First-principles data

Calculations on Sb impurity in TiSi₂ (No. 63) (chemical-potential range limited by precipitation of the pure elements or by vacancies forming spontaneously, without other compounds as competing phases) with RPBE on r2SCAN geometries (remark: the same calculation in r2SCAN missed its lab check) yield a Ti-rich equilibrium activation enthalpy of diffusion via V_Si, with its most stable site as the zero of energy of 0.39 eV and a Si-rich equilibrium activation enthalpy of diffusion via V_Si, with its most stable site as the zero of energy of 1.07 eV.